Simulation summary

Crystal; Symmetry; System; Functional; Result
BaSrO2; #166; -4.5% biaxial strain in the (0001) plane, other dimensions held; WC; calculated band gap 2.4 eV
TaNbC2; #26; on the lattice of TaNbN2; PBE; density of states within about 0.2 eV of the Fermi level 0.594 states/eV per atom